atomic H adsorbed on Si-terminated tetragonal MoSi2(112) precovered with 3.2 CH per nm², 1.24 nm² of surface per periodic cell | rev-vdW-DF2 | minimum adsorbate–surface H–Si distance: 1.51 Å
SiH4 adsorbed on bare Si(100), with buckled dimers (p(2×2)), coverage 0.85 per nm², intact | r2SCAN+rVV10 (remark: at best metastable, as a reacted form is lower in r2SCAN+rVV10) | shortest H-Si bond length between adsorbate and surface: 1.81 Å | largest Si-H bond length change upon adsorption: 0.082 Å
H atom adsorbed on the Ni/Si-terminated (111) surface of NiSi | rev-vdW-DF2 | minimum adsorbate–surface H–Si distance: 1.50 Å
H* on Si-terminated C54-TiSi2(111) (Si precoverage 8.8 nm⁻²), 1.36 nm² of surface per periodic cell | rev-vdW-DF2 | minimum adsorbate–surface H–Si distance: 1.50 Å
SiHMe3 adsorbed on dried amorphous SiO2, with strained, exposed Si and 1.4 free OH per nm², adsorbed without dissociation, 0.69/nm² | r2SCAN+rVV10 (remark: one small patch, and a learned potential made the glass; the surface is metastable, as it has a lower form; at best metastable, as a reacted form is lower in r2SCAN+rVV10) | shortest H-Si bond length between adsorbate and surface: 1.70 Å | largest Si-H bond length change upon adsorption: 0.067 Å | largest Si-C bond length change upon adsorption: -0.025 Å
atomic H coadsorbed with a pre-existing CO adlayer (3.6 nm⁻²) on Si-terminated CoSi2(111), 1.12 nm² of surface per periodic cell | rev-vdW-DF2 | minimum adsorbate–surface H–Si distance: 1.50 Å
SiHMe3 adsorbed on bare Si0.5Ge0.5(100), with buckled dimers (p(2×2)), adsorbed without dissociation, 0.82/nm² | r2SCAN+rVV10 (remark: one random arrangement of the alloy) | shortest H-Si bond length between adsorbate and surface: 1.70 Å | largest Si-H bond length change upon adsorption: 0.087 Å | largest Si-C bond length change upon adsorption: -0.020 Å